When SiSn6Ti10 (P-31m) is calculated with r2SCAN, the cell volume per atom is 18.5 Å³/atom.

When ordered HgTe0.2S0.8 (P3m1) is calculated with r2SCAN+rVV10, the Fermi-level DOS projected onto Hg 5d orbitals (per eV per Hg atom) is 0.007, the Fermi-level DOS projected onto Te 5s orbitals (per eV per Te atom) is 0.001, the Fermi-level DOS projected onto Te 5p orbitals (per eV per Te atom) is 0.34 and the Fermi-level DOS projected onto S 3p orbitals (per eV per S atom) is 0.017.

When MnNa2S6Zr2 (C2/m) is calculated with r2SCAN, the energy separation to the next valence band of the same spin is 0.06 eV.

We ran r2SCAN on Ag5IrY6 (Cmmm) and found that its D(EF) is 0.64 per eV per atom.